## RhCo3Te4Br4 in #160
HSE06 hybrid DFT results
remark: doubtful: it includes the strain energy of another functional's geometry
excess enthalpy over a mechanical mixture of R3m CoTeBr and R3m RhTeBr: 4.030 meV/atom